Y2Sc3InN6 (Cm), neutral N self-interstitial, 24-atom cell, chemical potentials of the pure elements by DFT (r2SCAN) (remark: doubtful: it includes the strain energy of another functional's geometry) => E_f 2.7 eV
PbSiGe2 (R3m), neutral interstitial H atom, 28-atom cell, chemical potentials of the pure elements by DFT (LDA) (remark: doubtful: it includes the strain energy of another functional's geometry) => E_f 0.3 eV
GeSi2N4 (Pm), neutral N vacancy (site 5 of 8), 28-atom cell, chemical potentials of the pure elements by DFT-PBE => E_f 5.2 eV
Sr4HgCdGe2 (R-3m), neutral Sr vacancy (next to 1 Cd, 4 Ge and 3 Hg), 32-atom cell, from the pure elements by rSCAN (remark: doubtful: it includes the strain energy of another functional's geometry) => E_f 1.1 eV
ordered Sn0.125Ge0.75Si0.125 (P3m1), neutral Ge self-interstitial, 32-atom cell, chemical potentials of the pure elements by DFT (LDA) (remark: doubtful: it includes the strain energy of another functional's geometry) => E_f 2.3 eV
rucklidgeite (PbBi2Te4), neutral interstitial H atom, 28-atom cell, chemical potentials of the pure elements by r2SCAN+rVV10 (remark: doubtful: it includes the strain energy of another functional's geometry) => E_f 1.2 eV
SiO2 (Ima2), neutral O vacancy (site 3 of 3), 48-atom cell, O-rich by DFT-PBEsol => E_f 5.3 eV
Fe2AlB2 MAB phase, neutral Al vacancy, 25-atom cell, chemical potentials of the pure elements by SevenNet-0 (machine-learned potential) => E_f 2.0 eV
ordered Ge1.5Si1.5N4 (Imm2), neutral N vacancy (site 2 of 4), 28-atom cell, chemical potentials of the pure elements by DFT (r2SCAN) => E_f 3.5 eV
ordered AlP0.5As0.5 (Pmn21), neutral As antisite on the P site, 32-atom cell, chemical potentials of the pure elements by DFT-PBE (remark: doubtful: it includes the strain energy of another functional's geometry) => E_f 0.4 eV
ordered Zr0.5Ti0.5N (P4/mmm), neutral N vacancy (next to 2 Ti and 4 Zr), 32-atom cell, chemical potentials of the pure elements by DFT (LDA) => E_f 3.8 eV
RuNiAl2 (Fm-3m), neutral Al antisite on the Ru site, 32-atom cell, chemical potentials of the pure elements by DFT-PBEsol => E_f 1.9 eV
BSbO4 (I-4), neutral interstitial Li atom, 24-atom cell, chemical potentials of the pure elements by DFT (r2SCAN) => E_f -2.8 eV
TiNb2Mo4 (Cm), neutral Nb antisite on the Ti site, 28-atom cell, chemical potentials of the pure elements by WC (remark: doubtful: it includes the strain energy of another functional's geometry) => E_f 0.0 eV
ordered Ga0.5Al0.5N (Cm), neutral Ga vacancy (site 2 of 3), 24-atom cell, chemical potentials of the pure elements by TPSS (remark: doubtful: it includes the strain energy of another functional's geometry) => E_f 7.1 eV
ordered Si0.5Ge0.5 (R3m), neutral Ge vacancy (site 1 of 4), supercell of 32 atoms, under germanium-rich conditions by PET-OMat-S (machine-learned potential) => E_f 3.2 eV